Computed values

crystal & system & functional & remark & reaction energy for dissociation at 0 K [eV] \\
\hline
the gas-phase dissociation SiF3(Me-amd)⁺ → SiF3⁺ + Me-amd & Me-amd: N,N'-dimethylacetamidinato & ωB97M-V//ωB97X-D3(BJ) & not checked against measurements & 5.30 \\
Ni + F⁻ dissociation channel of gas-phase NiF⁻ & - & ωB97M-V//ωB97X-D3(BJ) & not checked against measurements; a ground state's spin is unsure; an electronic state is unsure & 2.58 \\